DFT results

* clean W(110) compared with amorphous SiO2 with an OH density of 4.1 nm⁻², initial uptake of (cyclopentadienyl)tris(dimethylamido)hafnium after the inhibitor acetic acid (100 Pa; a full layer wherever it stays), precursor at 10 Pa: transition-state theory on optB88-vdW//r2SCAN+rVV10 (no better than guessing on published processes) (remark: r2SCAN+rVV10 missed its lab check on sticking probabilities; first steps on ideal surfaces, not a film's selectivity; one patch of a glass that a learned potential made; the slab has a lower form; this approach missed its lab check on selectivity; uptake on SiO2 may be too low; uptake on W(110) is rough) lg of the substrate-to-substrate uptake rate ratio, W(110) divided by SiO2, T = 150 °C -47.1